DFT results

Formula & Symmetry & System & Method & Result \\
\hline
Bi₄PO₄Br & C2/m, monoclinic & - & PBEsol & lowest ω_opt(Γ) (< 0 if imaginary) 36.12 cm^-1 \\
Ag3CuI4 & P-43m & +2.4% biaxial strain in the (110) plane & PBE & conduction-band effective mass 0.17 m_e \\